Calculated properties

r²SCAN predicts that HgTeO3 in P-1 (remark: the crystal is unstable) has an energy cost of O2 loss of 1.48 eV per molecule.